Computed values

| crystal | symmetry | case | method | ΔE_sub [eV] |
|---|---|---|---|---|
| NiAl8 | I4/mmm | Ga substituting for Al (next to 11 Al and 1 Ni), 1 in 24 | GGA-PBEsol | 0.10 |
| Ba2Ag5BiS6 | C2/m | Se incorporated on the S sublattice (next to 1 Ag, 3 Ba and 2 Bi), 1 in every 18 substituted | PET-MAD-S 1.6 (machine-learned potential) | 0.16 |
| Ba2Cu4GeSb3 | C222 | As incorporated on the Sb sublattice (4-fold site), 1 in every 9 substituted | HSE | 0.10 |
| Y5Ge3 | P6_3/mcm | Pd incorporated on the Ge sublattice, 1 in every 12 substituted | r²SCAN | 1.15 |